Calculated properties

We ran r2SCAN+rVV10 on a neutral missing Se atom (V_{Se}) in BaY2Se3 (space group P-3m1) and found that its ΔM_tot per vacancy is 0.00 Bohr magnetons.
When a neutral missing Mg atom (V_{Mg}) in LiMg2Ag2 (space group Cmcm) is calculated with r2SCAN, the ΔM_tot per vacancy is 0.00 Bohr magnetons.